Calculated properties

| formula | space group | case | functional | result |
|---|---|---|---|---|
| Al2PbO4 | Ama2 | at 600 kelvin | DFT-r2SCAN | κL along a in a single 100 nm grain 1.4 W/(m K); intragranular κ_lat along the b axis (grain size 100 nm) 1.8 W/(m K); lattice thermal conductivity along the c axis within a single 100 nm grain 1.2 W/(m K) |
| SnHgRb2Te4 | I-42m | electron transport | HSE06 + spin-orbit coupling | Seebeck coefficient at 600 K and a carrier concentration of 1e+18 cm⁻³ -427 μV K⁻¹; Seebeck coefficient at 600 K and a carrier concentration of 1e+19 cm⁻³ -235 μV K⁻¹; Seebeck coefficient at 600 K and a carrier concentration of 1e+20 cm⁻³ -89 μV K⁻¹ |